{"compound": "radium oxide", "system": "film with its surfaces parallel to the (11-20) planes, with a thickness of about 12 Å", "method": "HSE", "calculated minimum vertical band gap [eV]": 1.887}
{"compound": "NiAg4Al5", "space_group": "Pm", "system": "Ni(Al)[0] (site 1 of 5), pure-element reservoirs, 40-atom supercell", "method": "HSE", "remark": "doubtful: it includes the strain energy of another functional's geometry", "defect formation enthalpy ΔHf [eV]": -0.48}
{"compound": "Cd2Zn4S3Se3", "space_group": "Pm", "system": "Au(Zn) (site 1 of 4), substituted fraction x = 1/8", "method": "r²SCAN", "lattice parameter a [Å]": 7.063, "cell length b [Å]": 3.950, "c [Å]": 9.975, "⟨dNN⟩ (dopant site, 4-fold coordination) [Å]": 2.531, "relative change in mean atomic volume [%]": 0.995}
{"compound": "Rb2CaSn2Se4", "space_group": "C2/m", "system": "(010) surface, 8.3 Å film", "method": "HSE12s", "calculated electronic band gap [eV]": 1.74}
{"compound": "ilmenite-type zinc metasilicate", "system": "Ta(Zn), substituted fraction x = 1/8", "method": "r²SCAN", "remark": "doubtful", "maximum local spin moment [μB]": 1.261}
{"compound": "Ca3Mg7Zn4", "space_group": "C2/m", "system": "Cd(Mg) (3-fold site), substituted fraction x = 1/21", "method": "HSE", "DOS within ~0.4 eV of EF [states/eV per atom]": 0.461}
{"compound": "Ta5V5Si6", "space_group": "Amm2", "method": "r²SCAN", "DOS within ~0.4 eV of EF [states/eV per atom]": 0.635}
{"compound": "YRuPdSi2", "space_group": "I-4m2", "system": "Pb(Si), substituted fraction x = 1/10", "method": "SCAN+rVV10", "remark": "doubtful: it includes the strain energy of another functional's geometry", "substitutional energy [eV]": 2.50}
{"compound": "CuSnSb(11-20) surface", "space_group": "P3m1", "system": "thickness t = 6.1 Å", "method": "r²SCAN", "calculated electronic band gap [eV]": 0.00}
{"compound": "FeIrO4", "space_group": "I41md", "method": "r²SCAN", "lattice parameter a [Å]": 6.211, "c [Å]": 6.031}
{"compound": "Ta3Al2", "space_group": "P4/mbm", "method": "GGA-PBEsol", "V/N [Å³/atom]": 16.6}
{"compound": "Y3Ru2Au", "space_group": "P4/mmm", "system": "Li(Au), substituted fraction x = 1/4", "method": "SOGGA", "DOS within ~0.4 eV of EF [states/eV per atom]": 0.556}